HSE06 (partly with r²SCAN force constants) + T-matrix and Boltzmann transport gives a La-on-C substitution (La_C) in 3C-SiC (charge +3, La relaxed off the site, no free-carrier scattering) (remark: the same calculation in r2SCAN missed its lab check on dopants that give free carriers; the defect's scattering is probably a little low; may not be converged in the phonon mesh; rough, as it's largely extrapolated to long waves; from a small supercell, whose images affect the defect strongly) a lattice thermal conductivity at 300 K (1e21 defects/cm³) of 38.6 W/(m K).